DFT results

* reaction MoH2Cp2(g) → Mo(s) + 5 C2H2(g) + H2(g): RPBE//rev-vdW-DF2 (remark: this method missed its lab check, putting depositions too far uphill) electronic energy of reaction 9.56 eV, Gibbs reaction energy at 200 °C, all gases at 1 bar each 5.12 eV, Gibbs reaction energy at 300 °C, all gases at 1 bar each 4.29 eV, Gibbs reaction energy at 400 °C, all gases at 1 bar each 3.46 eV
* reaction Ru(cymene)(tmm)(g) + 7 N2H4(g) → Ru(s) + 14 HCN(g) + 17 H2(g), cymene: p-cymene, tmm: trimethylenemethane: r²SCAN+rVV10//rev-vdW-DF2 (remark: this method missed its lab check, putting depositions too far uphill) electronic energy of reaction 19.78 eV, Gibbs reaction energy at 200 °C, all gases at 1 bar each -0.25 eV, Gibbs reaction energy at 300 °C, all gases at 1 bar each -3.46 eV, Gibbs reaction energy at 400 °C, all gases at 1 bar each -6.72 eV